Simulation summary

compound & symmetry & theory & result \\
\hline
Au$_{3}$In & Pm$\bar{3}$m, cubic & rev-vdW-DF2 & density of states within about 0.2 eV of the Fermi level 0.316 states/eV per atom; mean Fermi velocity 11.87 10⁵ m/s \\
ZrTiVN3 & Imm2 & PBEsol & density of states within about 0.2 eV of the Fermi level 0.552 states/eV per atom; shear modulus (Hill average) 149.3 GPa; Young's modulus (Hill average) 381.1 GPa; Drude plasma energy (mean over directions) 5.431 eV; resistivity times mean free path, ρλ (mean over directions) 7.884 10⁻¹⁶ Ω m²; Poisson's ratio (Hill average) 0.276 \\